First-principles data

| compound | system | method | remark | result |
|---|---|---|---|---|
| clean Au(111) | ordered monolayer of the amine C12H27N (R-NH2 → RNH2*, R = dodecyl), packing density 3.92 molecules/nm², 2 per supercell | BEEF-vdW on rev-vdW-DF2 geometries | not checked against measurements; without the herringbone reconstruction | energy of reaction per attached molecule starting from the unfunctionalised substrate and the gas (negative if downhill) -0.85 eV; bare-substrate work function 5.39 eV |
| Si(100)(2×1) with 0.5 ML OH and 0.5 ML H paired on each dimer, with OH confined to one side of the row | O atom (in CH2O; bonded to C, and to Si of the surface) of reacted HCHO (inserted into a surface Si-Si bond), at a coverage of 0.85/nm² | PBEsol ΔSCF on r2SCAN+rVV10 geometries | not checked against measurements; the surface is metastable, as it has a lower form; other products may be lower | O 1s XPS chemical shift referenced to the O atom bonded to C in the free HCHO molecule -3.28 eV |
| first transition state in the aqueous cleavage of the Si-O bond of Si(OH)3-OC2H5 (a cluster model of deposited SiO2) by water (helped by H3PO4) | 3 further explicit waters, etchant at 1 mol/L, associative path; at this point: Si-O forms and H transfer | B3LYP-D4/C-PCM | - | d(Si–O) for the bond to the leaving group 1.763 Å; magnitude of the unstable-mode frequency 480 1/cm; r(Si–O, forming) 2.025 Å; ∠(forming bond, bond to LG) 178 ° |
| reaction 2 Ni(CO)4(g) + 3/2 [Al(CH3)3]2(g) → Ni2Al3(s) + 9/2 C2H6(g) + 8 CO(g) | - | RPBE//rev-vdW-DF2 | this method missed its lab check, putting depositions too far uphill | ΔE$_{rxn}$ (electronic) 0.40 eV; reaction Gibbs energy at 200 °C with all gaseous species at partial pressures of 1 bar -4.93 eV; reaction Gibbs energy at 300 °C with all gaseous species at partial pressures of 1 bar -6.01 eV; reaction Gibbs energy at 400 °C with all gaseous species at partial pressures of 1 bar -7.05 eV |